Formula  Space group  Case  Functional  Remark  Result
amorphous phase of In-Ga-Zn-O with 2:1:2 cation stoichiometry  -  O atom (neighbours Zn at 1.88 Å (which has 4 O), Zn at 2.01 Å (4 O), In at 2.16 Å (4 O), In at 2.21 Å (5 O); 3.21 Å from the defect) at an O vacancy (charge +1; the missing O was bonded to 1 In, 1 Ga and 1 Zn; nearest metals In at 2.1 Å, Zn at 2.2 Å, Ga at 2.5 Å, Zn at 3.4 Å and Zn at 3.5 Å)  HSE06 on r2SCAN geometries  a learned potential made the glass; it may ionize in a larger cell; this form is never the stable one in HSE06  N$_s$↑ − N$_s$↓ in the atom's PAW sphere 0.009 electrons; α minus β p-electron population in the atom's PAW sphere 0.046 electrons
AlH$_2$(N(CH$_3$)$_3$)(ads) → AlH(N(CH$_3$)$_3$)(ads) + H(ads) on RhAl(110) (Al/Rh-terminated)  -  -  rev-vdW-DF2  -  breaking Al-H bond distance at the TS 2.63 angstrom; TS imaginary mode frequency with a frozen slab (absolute value) 340 cm⁻¹; net Bader charge of the adsorbate at the transition state 0.92 e; change in forward activation energy on including zero-point energy -0.05 eV
amorphous SiO2 with 4.1 OH per nm²  -  reaction OH* + pyrrole → NC4H4* + H2O, 1.45 nm² cell  HSE06-D3(BJ)//r2SCAN+rVV10  r2SCAN+rVV10 missed its lab check on barriers; an approximate top, which may be no true saddle; one patch of a glass that a learned potential made; the slab has a lower form  saddle-point energy relative to the isolated reactants 0.82 eV
β-ZrF$_4$(100) with one additional formula unit of ZrF$_4$  -  reaction Zr* + 4 F* + NH3(g) → ZrF4(NH3)(g) at the added Zr atom (originally bonded to 6 F), in-plane supercell area: 1.54 nm2  HSE06-D3(BJ)//r2SCAN+rVV10  not checked against measurements  overall reaction energy per atom removed 0.63 eV
MgO  Fm$\bar{3}$m  fluorine–hydrogen complex (F$_\text{O}$–H$_\text{i}$), lowest formation energy configuration for each q  HSE06  the pair may not be bound; not checked against measurements  formation energy relative to the unstrained crystal at -1.5% hydrostatic volume strain, charge +2, Fermi energy at the valence band edge 129 meV; formation energy relative to the unstrained crystal at +1.5% hydrostatic volume strain, charge +2, Fermi energy at the valence band edge -128 meV; ΔE$_f$ at -2% biaxial strain in the (001) plane, lowest-energy defect orientation, q = +2, E$_F$ = E$_{VBM}$ 315 meV; ΔE$_f$ at +2% biaxial strain in the (001) plane, lowest-energy defect orientation, q = +2, E$_F$ = E$_{VBM}$ -208 meV; change in defect formation energy at -1% strain under uniaxial stress along [110] for charge state +2, most favorable orientation, Fermi level at the VBM 101 meV; change in defect formation energy at +1% strain under uniaxial stress along [110] for charge state +2, most favorable orientation, Fermi level at the VBM 9 meV
monoclinic Ga$_2$O$_3$  -  carbon at an interstitial site, total magnetization (μB): 0 for q = +2, 1 for q = +1  HISS  one charge is never the lowest (negative U); the host also self-traps holes; such values missed their lab check  vertical emission energy for recombination of a valence band hole with the defect in charge state +1 2.83 eV
o-HfO$_2$  Pca2$_1$  hafnium-site vacancy, total magnetization (μB): 0 for q = 0, 1 for q = -1  r²SCAN  the same atoms are lower as another defect  mass-weighted atomic displacement between the relaxed 0 and -1 charge states 6.47 amu^½ Å; peak atomic displacement for the 0/-1 charge-state pair 1.08 angstrom
gas-phase dissociation InMe3 → InMe2 + CH3  -  -  CCSD(T)//ωB97X-D3(BJ)  not checked against measurements  BDE at 0 K 2.72 eV
1.5 HF/nm² adsorbed on hydroxylated monoclinic ZrO$_2$($\bar{1}$11) with an initial bridging-OH coverage of 4.5 nm⁻²  -  in-plane supercell area: 1.33 nm2  r2SCAN+rVV10  a rebuilt layer, which a real surface needn't reach  shift of the vacuum level from the unmodified surface, relative to the potential deep in the slab 0.09 eV
diamond cubic Si  Fd-3m  Ga on Si's site next to Pt on Si's site, net spin 1 μB at charge 0 and 0 μB at charge -1  HISS  the spin is unsure; such values missed their lab check  energy released on relaxing charge state 0 from the equilibrium geometry of charge state -1 to its own 0.20 eV; Huang–Rhys factor on the q = 0 potential energy surface, starting from the q = -1 structure 15; effective vibrational energy ħΩ of the charge 0 state along the 0/-1 configuration coordinate 14 meV; energy released on relaxing charge state -1 from the equilibrium geometry of charge state 0 to its own 0.20 eV; Huang–Rhys factor on the q = -1 potential energy surface, starting from the q = 0 structure 15; effective vibrational energy ħΩ of the charge -1 state along the 0/-1 configuration coordinate 14 meV
clean (110) surface of molybdenum  -  reaction MoCp2H2 → MoH(C5H5)2* + H* (MoCp2H2 = bis(cyclopentadienyl)dihydridomolybdenum) at a full inhibitor layer of (dimethylamino)trimethylsilane (bound by SiMe3(NMe2) → SiC5H14N* + ½ H2; 2.0 per nm²), in-plane cell area 1.54 nm², pressure of the gas 10 Pa  transition-state theory on r2SCAN+rVV10  not checked against measurements; from a constrained structure, not a true saddle; the inhibitors move aside, over an unknown barrier; the top may be a constrained point on the way into the layer; with estimated vibrations  log10(ν / s⁻¹) of the reaction out of the adsorbed state at 250 °C 12.1; log10 of the rate constant from the adsorbed state in s⁻¹ at 250 °C 3.6
β-Si3N4  P63/m  Au on Si's site, net spin 2 μB at charge +1 and 1 μB at charge 0  DD-r2SCAN  the spin is unsure  mass-weighted atomic displacement between the relaxed +1 and 0 charge states 0.96 amu^½ Å; peak atomic displacement for the +1/0 charge-state pair 0.09 angstrom